{"compound": "Sn5Si3", "space_group": "No. 215", "method": "GFN1-xTB (tight binding)", "atomic volume [Å^3/atom]": 29.0}
{"compound": "BaSrZrTiO6", "space_group": "No. 47", "system": "-0.8% uniaxial strain along [010]", "method": "DFT (PBE)", "lattice parameter a [Å]": 4.123, "unit-cell parameter b [Å]": 5.725, "lattice constant c [Å]": 5.788, "mass density [g/cm³]": 5.592, "mean nearest-neighbor separation [Å]": 2.177, "shortest Sr–neighbor distance in the first coordination shell [Å]": 2.862}
{"compound": "SnPtTe4", "space_group": "P3m1", "method": "PBE+rVV10L", "atomic volume [Å^3/atom]": 28.6}
{"compound": "TiSiO4 (titanium orthosilicate)", "space_group": "No. 30", "system": "-3% biaxial strain in the (001) plane, other dimensions held", "method": "SevenNet-l3i5 (machine-learned potential)", "energy difference ΔE with respect to the unstrained lattice [meV per atom]": 32.43, "mean in-plane stress (negative in compression) [GPa]": -20.28}